We ran r2SCAN on BaIn2ZrSe6 (space group C2) and found that its magnetization M is 0.0 μ_B/atom.
When Ra<sub>6</sub>Bi<sub>2</sub>O<sub>11</sub> (space group P1, #1) is calculated with r2SCAN, the magnetization M is 0.0 μ_B/atom.
We ran r2SCAN on BaSrBi2OSe4 (space group P21/m) and found that its magnetization M is 0.0 μ_B/atom.
We ran r2SCAN on YNbO<sub>3</sub> (space group Pbcn, #60) and found that its magnetization M is 0.0 μ_B/atom.
We ran r2SCAN on half-Heusler HfIrBi and found that its magnetization M is 0.0 μ_B/atom.
We ran r2SCAN on SrSc<sub>3</sub>As<sub>3</sub> (space group Pnma, #62) and found that its magnetization M is 0.0 μ_B/atom.
We ran r2SCAN on Mn<sub>2</sub>Ti<sub>3</sub>N<sub>5</sub> (space group Immm, #71) and found that its magnetization M is 0.0 μ_B/atom.
We ran r2SCAN on Dy<sub>2</sub>MoO<sub>5</sub> (space group P4/m, #83) (remark: 4f moments left out) and found that its magnetization M is 0.0 μ_B/atom.
We ran r2SCAN on Zn<sub>3</sub>InN<sub>3</sub> (space group Pmn2<sub>1</sub>, #31) and found that its magnetization M is 0.0 μ_B/atom.
When YMoO<sub>3</sub> (space group Pnma, #62) is calculated with r²SCAN+U, the magnetization M is 0.0 μ_B/atom.
We ran r²SCAN+rVV10 on Cu2Ge2Te3 (space group R-3m) and found that its magnetization M is 0.0 μ_B/atom.
We ran r2SCAN on BaNi<sub>2</sub>O<sub>2</sub> (space group I4<sub>1</sub>/amd, #141) and found that its magnetization M is 0.4 μ_B/atom.
We ran r²SCAN+rVV10 on RuIr<sub>2</sub>O<sub>7</sub> (space group C222<sub>1</sub>, #20) (remark: the magnetic order is undecided) and found that its magnetization M is 0.0 μ_B/atom.
We ran r2SCAN on Au<sub>2</sub>RuO<sub>6</sub> (space group I4/mmm, #139) and found that its magnetization M is 0.0 μ_B/atom.
We ran r²SCAN+U on SrTi<sub>4</sub>V<sub>3</sub>O<sub>12</sub> (space group C2/m, #12) and found that its magnetization M is 0.0 μ_B/atom.
When InAl<sub>2</sub>TiO<sub>6</sub> (space group R32, #155) is calculated with r²SCAN+U, the magnetization M is 0.0 μ_B/atom.
We ran HSE06 on BeIn<sub>2</sub>Al<sub>6</sub>SiN<sub>10</sub> (space group P1, #1) and found that its magnetization M is 0.0 μ_B/atom.
When Sr<sub>8</sub>Ni<sub>4</sub>O<sub>15</sub> (space group C2/m, #12) is calculated with r2SCAN (remark: the magnetic order is undecided), the magnetization M is 0.1 μ_B/atom.
When Pa<sub>5</sub>Se<sub>4</sub>S (space group R-3m, #166) is calculated with r2SCAN, the magnetization M is 0.0 μ_B/atom.
When Ca<sub>2</sub>WAl (space group Pmma, #51) is calculated with r2SCAN, the magnetization M is 0.0 μ_B/atom.
We ran r²SCAN+rVV10 on Co<sub>2</sub>FeSe<sub>3</sub> (space group P2<sub>1</sub>/m, #11) and found that its magnetization M is 0.0 μ_B/atom.
When Ga<sub>2</sub>IrO<sub>6</sub> (space group P2<sub>1</sub>2<sub>1</sub>2, #18) is calculated with r2SCAN, the magnetization M is 0.0 μ_B/atom.
When LuMgTiH<sub>7</sub> (space group P2<sub>1</sub>/c, #14) is calculated with r²SCAN+rVV10 (remark: the magnetic order is undecided), the magnetization M is 0.0 μ_B/atom.
We ran r2SCAN on BaPd<sub>2</sub>Al<sub>2</sub> (space group I4/mmm, #139) and found that its magnetization M is 0.0 μ_B/atom.